With PBEsol on r2SCAN+rVV10 geometries, we obtain for a slab model of the monoclinic HfO₂ (1̄11) surface (P21/c, free-standing, 6 cation layers) (bare, doped with 1 Zr for Hf per 44 Å² cell, dopants in the outermost cation layer) (remark: the same calculation in r2SCAN+rVV10 missed its lab check) a segregation energy from the film's middle (negative if favorable) of -0.118 eV per Zr.